Simulation summary

## Al3U (Pm-3m)
vdW-DF2 results
local spin moment on U: 2.25 μB

## URu2Si2 (I4/mmm)
revPBE results
local spin moment on U: 1.89 μB
experimental value: ordered moment = 0.03 μB (for U, low temperature ordered moment)